DFT results

gas-phase dissociative ionization e⁻ + Ti(allyl)Cl3 → TiCl3⁺ + allyl + 2 e⁻ | PBE0-D3(BJ)//ωB97X-D3(BJ) (remark: not checked against measurements) | thermochemical threshold energy at 0 K 10.70 eV